tetragonal VSnO$_{4}$ (vanadium tin oxide) (I4$_{1}$md) / PBE / maximum local spin moment: 1.017 μ_B / E$_{mix}$ (ref. VO$_{2}$ and SnO$_{2}$, both P42/mnm): 69.12 meV/atom
cubic antiperovskite MgCNi$_{3}$, neutral point defect V$_{\mathrm{Mg}}$, 35-site supercell / PBE / maximum local spin moment: 0.090 μ_B